{"compound": "GeC3O8", "space_group": "C2", "method": "PBE0@PBE", "theoretical minimum vertical band gap [eV]": 7.148}
{"compound": "lithium barium arsenide (LiBaAs)", "space_group": "P-6m2", "system": "(0001) in-plane biaxial strain of -1.2%", "method": "r2SCAN meta-GGA", "remark": "doubtful", "frequency of the lowest Γ-point optical mode (negative values denote imaginary frequencies) [cm⁻¹]": 85.49}